Computed values

| crystal | symmetry | method | remark | calculated band gap [eV] |
|---|---|---|---|---|
| Aurivillius-phase La2Bi2Ti3O12 | - | hybrid DFT (HSE06) | - | 3.7 |
| Pr3Pd2PtAl3 | P-62m | DFT (r2SCAN) | 4f levels left out | 0.0 |
| WMo2O6 | P21/c | r2SCANh | - | 0.0 |
| In2GeS | I-42d, No. 122 | hybrid DFT (HSE06) | - | 0.6 |